r2SCAN run on orthorhombic titanium disilicide [No. 63], vacancy on the titanium sublattice finished: defect relaxation volume (216-site supercell) = -5.0 Å^3, distance from the vacancy to the nearest Si atom = 2.44 Å
transition-state theory on ωB97M(2)//PBE0-D3(BJ) run on gas-phase reaction AlH2(NEt2) → AlH2(NHEt) + C2H4 (remark: not checked against measurements) finished: log10 of the high-pressure-limit rate constant in s⁻¹ at 200 °C = -21.4, log10 of the high-pressure-limit rate constant in s⁻¹ at 300 °C = -15.2, log10 of the high-pressure-limit rate constant in s⁻¹ at 400 °C = -10.9
HSE06-D3(BJ)//r2SCAN+rVV10 run on bare monoclinic HfO2(-111), reaction Hf(acac)4* + 4 H* (on O) → Hf vacancy holding 4 H + Hf(acac)4(g) at a top Hf atom (originally bonded to 6 O), 1.31 nm² cell (remark: not checked against measurements; a state may be metastable; crowded by its periodic images) finished: desorption energy (E_des) of the etch product = 3.92 eV
r2SCAN run on HfN [Fm-3m], Mo migration by the vacancy mechanism, on Hf's site, paired with a vacancy of Hf (remark: not checked against measurements) finished: solute–vacancy binding enthalpy at 0 K (positive when the pair is bound) = 0.10 eV
HSE06-D3(BJ)//r2SCAN+rVV10 run on amorphous SiO2 surface with an OH density of 4.1 nm⁻², reaction [C5H9O2]* + MoO2Cl2 → Cl* + [C5H9O2]MoO2Cl at a full inhibitor layer of pivalic acid (bound by tBuCOOH + OH* → C5H9O2* + H2O; 2.8 per nm²), 1.45 nm² cell (remark: not checked against measurements; one patch of a glass that a learned potential made; the slab has a lower form) finished: ΔE‡ relative to the separated reactants = 1.12 eV, energy barrier with respect to the adsorbed state = 1.82 eV, E(separated products) − E(separated reactants) = 1.58 eV
r2SCAN ΔSCF run on amorphous InGaZnO_x (In/Ga/Zn molar ratio 1/3/6), Zn atom (neighbours O at 1.87, 1.96 and 1.98 Å; H at 1.77 Å; nearest metal Zn at 2.91 Å; 1.72 Å from the defect) at an O vacancy holding one H (charge +1; as H on metal; the missing O was bonded to 1 Ga and 3 Zn; nearest metals Zn at 1.7 Å, Zn at 1.9 Å, Zn at 2.2 Å, Ga at 2.9 Å and Zn at 2.9 Å) (remark: not checked against measurements; a learned potential made the glass; without the cell's charged background, about 0.2 eV higher per unit of positive charge) finished: Zn 2p binding energy relative to the average for zinc in the defect-free film = 0.14 eV
DD-PBE0 run on oxygen vacancy in amorphous InGaZnO4, 168-atom sample no. 1, Fermi level at the conduction band minimum, against ½O2 (remark: a learned potential made the glass; not checked against measurements; the highest saddle's energy is only estimated) finished: E_f + Em (lowest formation energy, long-range migration barrier), q = +2 = 4.47 eV
PBE0-D3(BJ)//ωB97X-D3(BJ) run on gas-phase dissociative electron attachment e⁻ + In(NHMe)3 → In(NHMe)2⁻ + NHMe (remark: not checked against measurements) finished: thermochemical threshold at 0 K = 0.70 eV
r2SCAN+rVV10//rev-vdW-DF2 run on IrH(CO) adsorbed on Ir(111) (remark: the same calculation in rev-vdW-DF2 missed its lab check) finished: formation energy referenced to solid Ir and gas-phase CH4, H2O and H2 = 1.70 eV
BEEF-vdW on rescaled rev-vdW-DF2 geometries run on Ti(0001) with one Ti atom 4.5 Å below the surface replaced by O, O relaxes off the site (remark: the same calculation in rev-vdW-DF2 missed its lab check on pure metals; magnetic, but relaxed without spin) finished: substitution energy of O for Ti (O referenced to gas-phase H2O minus H2, Ti to solid Ti) = -1.04 eV
r2SCAN + T-matrix and Boltzmann transport run on 4H-silicon carbide, platinum-on-carbon substitution, 4H polytype, quasi-cubic (k) C site, neutral, 1e20 defects/cm³ (remark: this method missed its lab check) finished: mean phonon-defect scattering rate τ⁻¹ at a frequency of 2 THz = 8.4 ns⁻¹, mean phonon-defect scattering rate τ⁻¹ at a frequency of 3 THz = 610 ns⁻¹, mean phonon-defect scattering rate τ⁻¹ at a frequency of 4 THz = 230 ns⁻¹, mean phonon-defect scattering rate τ⁻¹ at a frequency of 6 THz = 75 ns⁻¹, mean phonon-defect scattering rate τ⁻¹ at a frequency of 8 THz = 120 ns⁻¹, mean phonon-defect scattering rate τ⁻¹ at a frequency of 12 THz = 140 ns⁻¹
r2SCAN-D4/SMD//B3LYP-D4 run on aqueous cleavage of the Si-Si bond of Si(OSiH3)(SiH3)(OH)-SiH3 (a cluster model of silicon with oxygen) by HF, 3 further explicit waters, etchant at 1 mol/L, an alternative to the lowest path found, associative path (remark: this method missed its lab check) finished: Gibbs free energy barrier at 25 °C (largest rise from the reactants or any preceding minimum) = 72.3 kJ mol⁻¹
scalar-relativistic PBE0 run on isolated neutral Cr–Cs diatomic system, lowest electronic state found, head-on collision, by centre-of-mass energy (remark: not checked against measurements) finished: minimum internuclear distance at a collision energy of 1 eV = 2.352 Å, minimum internuclear distance at a collision energy of 3 eV = 2.065 Å, minimum internuclear distance at a collision energy of 10 eV = 1.735 Å, minimum internuclear distance at a collision energy of 30 eV = 1.439 Å, minimum internuclear distance at a collision energy of 100 eV = 1.129 Å, minimum internuclear distance at a collision energy of 300 eV = 0.871 Å
one-shot HSE06 on r2SCAN+rVV10 orbitals and geometries run on isolated slab with 8 metal-atom layers built from bulk ferroelectric Pca21 ZrO2 in the (011) orientation, polar axis c, in-plane lattice relaxed, with areas as cut, bare, faces named by its polarization as cut (remark: not checked against measurements; the film left that phase as it relaxed, and what it became depends on the search) finished: slab energy in excess of the bulk crystal divided by the total area of both surfaces = 0.861 J/m^2, E_rel (reference: bulk monoclinic P21/c) = 316.4 meV per cation
ωB97M-V//PBE0-D3(BJ) run on the gas-phase reaction MoF5 → MoF4 + F finished: molar reaction enthalpy at 298 K = 386.5 kJ mol⁻¹
rev-vdW-DF2 run on AlH3Br adsorbed on the Al/Sc termination of Al3Sc(111) (remark: this method missed its lab check; some starts fell apart, so it may be short-lived) finished: formation energy (reference species: Al(s), HBr(g), H2(g)) = -1.90 eV
RPBE on rescaled rev-vdW-DF2 geometries run on Nb(110) with one Nb atom 4.6 Å below the surface replaced by Cu (remark: the same calculation in rev-vdW-DF2 missed its lab check on pure metals) finished: energy to replace one niobium atom with copper using the elemental solids as reservoirs = 0.38 eV
scalar-relativistic MP2 run on isolated neutral Cd–Ba diatomic system, lowest electronic state found, relative to the separate atoms (remark: not checked against measurements) finished: interatomic potential at 0.45 Å = 4875.4 eV, interatomic potential at 0.5 Å = 3598.4 eV, interatomic potential at 0.7 Å = 1183.0 eV, interatomic potential at 0.8 Å = 746.6 eV, interatomic potential at 0.9 Å = 472.1 eV, interatomic potential at 1 Å = 298.4 eV
PBEsol on HSE06 geometries run on beta-silicon nitride, gold-on-silicon substitution, charge -2, spin 1/2, about C1 symmetry, nucleus: N with 2 Si at 1.65 Å and 1 Au at 2.06 Å, 2.06 Å from the atom with the most spin finished: isotropic hyperfine parameter A_iso of ¹⁴N = 3.91 MHz, ¹⁴N anisotropic hyperfine constant b (A∥ = a + 2b) = 3.83 MHz, ¹⁴N NQCC = -1.07 MHz, Voronoi spin population of the atom = 0.075 electrons
CCSD(T)//ωB97X-D3(BJ) run on gas-phase electron-impact dissociative ionization e + NiHBr → NiBr⁺ + H + 2e (remark: not checked against measurements; a ground state's spin is unsure) finished: thermochemical threshold at 0 K = 11.37 eV
r2SCAN+rVV10 run on HfF4(100) with one added HfF4 unit, reaction Hf* + 4 F* + 2 PMe3(g) → HfF4(PMe3)2(g) at the added Hf atom (originally bonded to 6 F), 1.52 nm² cell (remark: not checked against measurements) finished: overall ΔE per removed atom = 0.34 eV
PBEsol run on Cl on the Co site at the Σ11 (113)[1-10] symmetric tilt grain boundary in fluorite CoSi2, one solute atom per 0.94 nm² (remark: not checked against measurements; the fracture surfaces are metastable) finished: Rice-Wang ΔW_sep per solute, no solute migration to a better surface site after cleavage (< 0 embrittling) = -3.38 eV
r2SCAN + spin-orbit coupling run on cubic PtCu3 [No. 221] (remark: not checked against measurements) finished: ballistic conductance per unit area across the (001) plane = 0.799 ×10¹⁵ S/m², ballistic conductance per unit area across the (110) plane = 0.860 ×10¹⁵ S/m², ballistic conductance per unit area across the (111) plane = 0.875 ×10¹⁵ S/m², ballistic conductance per area, mean over all planes = 0.844 ×10¹⁵ S/m²
HSE06 + Boltzmann transport with a constant relaxation time run on ε-ZrH2 [I4/mmm], r2SCAN structure (remark: the same calculation in r2SCAN missed its lab check on Hall coefficients for a constant mean free path) finished: initial slope dρ_H/dB of the ordinary Hall resistivity for B ∥ a at 295 K (negative if electron-like) = -5.08 ×10⁻¹⁰ m³/C, 295 K low-field ordinary Hall coefficient (B along c, electrons negative, holes positive) = -12.4 ×10⁻¹⁰ m³/C, ordinary Hall effect (OHE) coefficient averaged over orientations at 295 K (weak field, negative for electrons) = -7.53 ×10⁻¹⁰ m³/C